[SevenNet-l3i5 (machine-learned potential)] Ir2AgZn4 in Cmmm: bulk modulus = 141 GPa
[PET-OMAD-S (machine-learned potential)] Ba4Ca4GaSn3 in P1: bulk modulus = 21 GPa